A surface Mo atom (bonded to H, O and 10 Mo; 1.2 Å below the adsorbate-free surface's top heavy atom) beside reacted HexSH (split into C6H13S (on Mo) and H (on Mo)) on Mo(110) slab with a p(2×1) array of O adatoms in threefold-coordinated hollows (½ monolayer) (areal coverage of 0.89 per square nanometer) was studied in r²SCAN ΔSCF on r²SCAN+rVV10 geometries (remark: its lab check passed, but had no case like this; other products may be lower), where its binding energy E$_b$ of the molybdenum 3d5/2 level with respect to the Fermi energy after calibration to one experimental line equals 228.07 eV, its Mo 3d5/2 CLS relative to the substrate component equals 0.17 eV, its initial-state term of ΔE$_B$(Mo 3d5/2) relative to the substrate line equals 0.27 eV and its Mo 3d5/2 core-level shift from the substrate line (final-state part only) equals -0.10 eV.